Calculated properties

When La2NSeF(110) (C2/m, no. 12) (15.1 Å thick) is calculated with HSE06, the theoretical E_g (direct) is 3.077 eV. When CsInBr3 (Fm-3m) is calculated with LDA, the theoretical E_g (direct) is 1.673 eV.